Computed values

With LDA, we obtain for a (110)-oriented surface of zircon (ZrSiO4) (9.3 Å film) a γ_surf of 1.51 J/m². With GGA-PBE, we obtain for a (11-20)-oriented surface of silicon carbide (space group R-3m) (13.9 Å film) a γ_surf of 2.38 J/m². Measurements on SiC (phase not stated) find a mean surface energy of 2.8 J/m² (ceramic). With MACE-MPA-0 (machine-learned potential), we obtain for a (100)-oriented surface of SnHfSr2O6 (space group I4/m) (5.7 Å film) a γ_surf of 1.03 J/m². With EAM (force field), we obtain for a (010)-oriented surface of Al4Mg (space group P-1) (9.4 Å film) (remark: doubtful) a γ_surf of 1.00 J/m². With PET-OMat-S (machine-learned potential), we obtain for a (110)-oriented surface of L21 Fe2MnSi (7.8 Å film) a γ_surf of 2.24 J/m². Calculations on the (001) surface of CoNiAl2 (space group P21) (18.3 Å film) with MACE-MPA-0 (machine-learned potential) yield a γ_surf of 2.48 J/m². Calculations on a (0001)-oriented surface of Ag3Au (space group P6_3/mmc) (9.4 Å film) with MACE-MPA-0 (machine-learned potential) yield a γ_surf of 0.67 J/m². Calculations on a (100)-oriented surface of Al2Ru (space group I4/mmm) (15.6 Å film) with GGA-PBE (remark: doubtful: it includes the strain energy of another functional's geometry) yield a γ_surf of 2.44 J/m². With PBEsol+D3, we obtain for a (100)-oriented surface of AlGa4Sb5 (space group Imm2) (8.7 Å film) (remark: doubtful: it includes the strain energy of another functional's geometry) a γ_surf of 0.72 J/m². Calculations on a (11-20)-oriented surface of Al6NiRu (space group P-6m2) (6.3 Å film) with LDA yield a γ_surf of 1.44 J/m². With GGA-PBE, we obtain for the (010) surface of TiIrO4 (space group P21/c) (7.3 Å film) a γ_surf of 1.42 J/m². Calculations on the (001) surface of epsilon-Ti2N (space group P42/mnm) (6.0 Å film) with GGA-PBE (remark: doubtful: it includes the strain energy of another functional's geometry) yield a γ_surf of 2.68 J/m². With r²SCAN, we obtain for a (10-10)-oriented surface of Fe2P-type Pd2Ge (17.4 Å film) (remark: doubtful: it includes the strain energy of another functional's geometry) a γ_surf of 1.42 J/m². Calculations on a (11-20)-oriented surface of AlAgCu2Li4 (space group R-3m) (4.2 Å film) with PET-OMat-S (machine-learned potential) yield a γ_surf of 0.53 J/m². Calculations on a (010)-oriented surface of Pd2CoHf3Ge3 (space group Amm2) (17.7 Å film) with MACE-MPA-0 (machine-learned potential) yield a γ_surf of 1.96 J/m². With PET-OMAD-S (machine-learned potential), we obtain for a (100)-oriented surface of Mo3TiCN (space group Imm2) (8.5 Å film) a γ_surf of 2.18 J/m². With GGA-PBEsol, we obtain for a (010)-oriented surface of MoPt2-type Ni2V (7.0 Å film) a γ_surf of 3.21 J/m². Calculations on the (001) surface of PtCo2Si6 (space group Immm) (5.7 Å film) with PET-OMat-S (machine-learned potential) yield a γ_surf of 1.63 J/m². With LDA, we obtain for the (010) surface of HfTiN2 (space group C2/m) (9.3 Å film) (remark: doubtful: it includes the strain energy of another functional's geometry) a γ_surf of 3.24 J/m². With PET-OMat-S (machine-learned potential), we obtain for a (100)-oriented surface of aluminum vanadate (space group I-4m2) (5.5 Å film) a γ_surf of 0.70 J/m². Calculations on a (110)-oriented surface of L10 PtCo (9.4 Å film) with GGA-PBE (remark: doubtful: it includes the strain energy of another functional's geometry) yield a γ_surf of 2.34 J/m². With MACE-MPA-0 (machine-learned potential), we obtain for the (100) surface of IrPtGeSi (space group Pmn21) (3.6 Å film) a γ_surf of 1.00 J/m². With PET-OMAD-S (machine-learned potential), we obtain for a (100)-oriented surface of NiPdGe2 (space group Pmn2_1) (3.5 Å film) a γ_surf of 1.29 J/m². Calculations on a (001)-oriented surface of VNb2CN2 (space group I4/mmm) (6.7 Å film) with GGA-PBE (remark: doubtful) yield a γ_surf of 0.58 J/m². Calculations on the (001) surface of GeSiO4 (space group P21) (7.1 Å film) with GGA-PBE yield a γ_surf of 1.45 J/m². Calculations on a (100)-oriented surface of SnAg3 (space group Pmmn) (7.2 Å film) with PW91 yield a γ_surf of 0.73 J/m². With PET-OMat-S (machine-learned potential), we obtain for a (10-10)-oriented surface of α-hafnium (5.5 Å film) a γ_surf of 1.98 J/m². With r2SCAN+rVV10, we obtain for a (110)-oriented surface of NiFeMn (space group I4mm) (3.4 Å film) (remark: doubtful: it includes the strain energy of another functional's geometry) a γ_surf of 1.82 J/m². Calculations on a (110)-oriented surface of half-Heusler MnNiSb (space group F-43m) (4.1 Å film) with GGA-PBEsol yield a γ_surf of 1.42 J/m². Calculations on the (10-10) surface of Al5GaN6 (space group P31m) (9.4 Å film) with GGA-PBEsol yield a γ_surf of 2.41 J/m². With r²SCAN, we obtain for a (111)-oriented surface of L12 CuAu3 (6.9 Å film) a γ_surf of 0.97 J/m². Calculations on a (110)-oriented surface of beta-brass (ZnCu) (space group Pm-3m) (8.4 Å film) with PET-OMat-S (machine-learned potential) yield a γ_surf of 1.10 J/m².